Computed values

adsorbate-free cubic-phase TaN(100) with structural distortion, surface Ta atom (bonded to H and 5 N; 0.6 Å below the adsorbate-free surface's top heavy atom) beside intact adsorbed SiH(NMe2)3, surface concentration Γ = 0.65 nm⁻² / r2SCAN ΔSCF on r2SCAN+rVV10 geometries (remark: its lab check passed, but had no case like this; the thin slab distorts; the surface is metastable, as it has a lower form; the slab is probably too thin, so it may be 0.4 eV off; its calibration, in a metal, may not carry over) / Ta 4f7/2 binding energy (referenced to the Fermi level, calibrated to one measured line): 23.85 eV
aqueous cleavage of the Si-O bond of Si(OSiH3)2(O⁻)-OSiH3 (a cluster model of SiO2 in an alkali) by acid hydrolysis with H3O⁺, plus 3 explicit H2O, etchant conc. 1 M, proceeding associatively / r2SCAN-D4/SMD//B3LYP-D4 (remark: this method missed its lab check) / free energy of the pre-reaction complex with respect to the isolated reactants at 25 °C: -53.5 kJ/mol / free energy of intermediate 1 (adduct) at 25 °C with respect to the separated reactants: -15.0 kJ/mol / ΔG(separated reactants → adduct Int2) at 25 °C: 5.7 kJ/mol / free energy of adduct intermediate IM3 with respect to the isolated reactants at 25 °C: 0.8 kJ/mol / Gibbs free energy of the fourth transition state (Si-O bond cleavage) relative to the separated reactants at 25 °C: 5.2 kJ/mol / ΔGPC relative to isolated reactants (T = 25 °C): -46.5 kJ/mol